Computed values

Ga2 Y3 Zn1 (space group P4/mmm, No. 123) by SevenNet-l3i5 (machine-learned potential) -> ΔH$_{f}$ -0.54 eV atom⁻¹
Nb$_{2}$SC MAX phase by GGA-PBEsol -> ΔH$_{f}$ -0.94 eV atom⁻¹
Ge1 Te4 Ti1 (space group Cmc2$_{1}$, No. 36), isolated sheet, 1 ML by LDA (remark: doubtful: it includes the strain energy of another functional's geometry) -> ΔH$_{f}$ -0.31 eV atom⁻¹
C12 Li1 (space group P6/mmm, No. 191) by r2SCAN+D4 (remark: doubtful: it includes the strain energy of another functional's geometry) -> ΔH$_{f}$ -0.10 eV atom⁻¹
Hf2Ti4BiSb (space group P-1) by PET-MAD-S 1.6 (machine-learned potential) -> ΔH$_{f}$ -0.31 eV atom⁻¹
Be1 F3 Rb1 (space group P2$_{1}$2$_{1}$2$_{1}$, No. 19) by SevenNet-0 (machine-learned potential) -> ΔH$_{f}$ -3.13 eV atom⁻¹
Ir1 P1 Sb1 (space group P2$_{1}$/c, No. 14) by PET-OMat-S+D3(BJ) (machine-learned potential) -> ΔH$_{f}$ -0.61 eV atom⁻¹
H1 K1 Na1 P1 (space group P3m1, No. 156) by MACE-MPA-0 (machine-learned potential) -> ΔH$_{f}$ -0.36 eV atom⁻¹
orthorhombic perovskite ZnGeO$_{3}$ by MACE-MPA-0 (machine-learned potential) -> ΔH$_{f}$ -1.61 eV atom⁻¹
B1 Te4 Zr4 (space group C2/m, No. 12) by PET-OMAD-S (machine-learned potential) -> ΔH$_{f}$ -0.94 eV atom⁻¹
Y3AsP2O12 (space group C222) by HSE -> ΔH$_{f}$ -2.83 eV atom⁻¹
Ag2 Ga1 Y8 (space group C2/m, No. 12) by r²SCAN -> ΔH$_{f}$ -0.26 eV atom⁻¹
CaSiO$_{3}$-walstromite by LDA (remark: doubtful: it includes the strain energy of another functional's geometry) -> ΔH$_{f}$ -3.39 eV atom⁻¹ [experiment: formation enthalpy -1630 kJ/mol (wollastonite, 298 K)]
Cu1 Ni1 Ru2 (space group P4/mmm, No. 123) by r2SCAN+rVV10 -> ΔH$_{f}$ 0.28 eV atom⁻¹
Hf1 N4 Ti2 Zr1 (space group P4mm, No. 99) by HSE (remark: doubtful: it includes the strain energy of another functional's geometry) -> ΔH$_{f}$ -1.77 eV atom⁻¹
Rb2NaRhBr6 (space group P-3m1) by mBEEF (remark: doubtful: it includes the strain energy of another functional's geometry) -> ΔH$_{f}$ -1.47 eV atom⁻¹
Ba4Au3 (space group C2/m) by PET-OMat-S (machine-learned potential) -> ΔH$_{f}$ -0.63 eV atom⁻¹
Au2 Ba1 Mg1 Zn2 (space group P-3m1, No. 164) by HSE (remark: doubtful: it includes the strain energy of another functional's geometry) -> ΔH$_{f}$ -0.51 eV atom⁻¹
C1 Se2 Ta1 V1 (space group P3m1, No. 156), isolated sheet, 1 ML by LDA (remark: doubtful: it includes the strain energy of another functional's geometry) -> ΔH$_{f}$ -0.74 eV atom⁻¹
Br6 Cr1 Mg1 Rb1 (space group P312, No. 149) by HSE -> ΔH$_{f}$ -1.51 eV atom⁻¹
Cr1 Mo1 (space group Pm-3m, No. 221) by MACE-MPA-0 (machine-learned potential) -> ΔH$_{f}$ 0.06 eV atom⁻¹
Sb2 Sc1 Y1 (space group P-3m1, No. 164) by GGA-PBEsol -> ΔH$_{f}$ -1.04 eV atom⁻¹
Ag8 Au2 In1 Sn1 (space group P-1, No. 2) by vdW-DF2 (remark: doubtful: it includes the strain energy of another functional's geometry) -> ΔH$_{f}$ 0.19 eV atom⁻¹
Sn2SiGeS4Se4 (space group P-1) by MS1 (remark: doubtful: it includes the strain energy of another functional's geometry) -> ΔH$_{f}$ -0.27 eV atom⁻¹